splitting of adsorbed C2 into 2 adsorbed carbon atoms on the (111) surface of nickel by rev-vdW-DF2 (remark: not checked against measurements) → reaction energy relative to isolated adsorbed species, without coadsorbate interactions 0.36 eV
amorphous In-Ga-Zn oxide (In:Ga:Zn = 3:1:1), O atom (bonded to 4 In and 1 Zn; 3.76 Å from the defect) at interstitial H (charge -1; as a hydroxyl; nearest metals Zn at 2.3 Å, Zn at 2.4 Å, Ga at 2.5 Å, Ga at 2.6 Å and In at 2.6 Å) by HSE06 on r²SCAN geometries (remark: such values missed their lab check; a learned potential made the glass; it may ionize in a larger cell; metals trap two of the electrons, and in HSE06 such forms are almost never as stable as charge +1) → electric quadrupole coupling constant C_Q of the O-17 nucleus -2.65 MHz